Calculated properties

amorphous indium gallium zinc oxide with an atomic ratio of In:Ga:Zn = 1:1:2, In atom (with a share of the trapped electrons; neighbours O at 2.11, 2.12, 2.25 and 2.44 Å; nearest metal Ga at 2.67 Å; 4.56 Å from the defect) at interstitial H (charge -1; as a hydroxyl; nearest metals Zn at 2.5 Å, Zn at 2.6 Å, Zn at 2.6 Å, Zn at 2.6 Å and In at 2.7 Å)
functional: DFT-r2SCAN
remark: a learned potential made the glass; it may ionize in a larger cell; metals trap two of the electrons, and in HSE06 such forms are almost never as stable as charge +1; includes a lasting rearrangement of the glass
increase in s-electron count within the atomic sphere relative to the same atom without the defect: 0.07

reaction ScCp2Cl* → ScCp2* + Cl* on Al/Sc-terminated Al3Sc(111) precovered with 3.4 CH3CH(CH2)CH3 per nm², surface cell area 2.03 nm²
functional: harmonic transition-state theory on r2SCAN+rVV10//rev-vdW-DF2
remark: the same calculation in rev-vdW-DF2 missed its lab check on clean surfaces' barriers; the barrier may be too high, as the path starts above the reactants' lowest state; may be too fast, as any rise to the separated fragments isn't counted
log₁₀ of the forward rate constant kf (s⁻¹) at 200 °C: -5.3
log₁₀ of the forward rate constant kf (s⁻¹) at 300 °C: -2.5
log₁₀ of the forward rate constant kf (s⁻¹) at 400 °C: -0.5
log10(reaction probability per collision from the gas) at 300 °C, site blocking by the layer ignored: -15.3